Simulation summary

Formula & Symmetry & System & Theory & Remark & Equilibrium activation energy of diffusion by Si vacancies, from its most stable site (Ta-rich) [eV] & Equilibrium activation energy of diffusion by Si vacancies, from its most stable site (Si-rich) [eV] \\
\hline
Si2 Ta1 & P6$_{2}$22 & Mg solute, rich conditions defined by equilibrium with the elemental solids or by vacancy formation energies falling to zero, other intermetallic or compound phases disregarded & optB86b-vdW on r2SCAN geometries & the same calculation in r2SCAN missed its lab check & 2.10 & 2.84 \\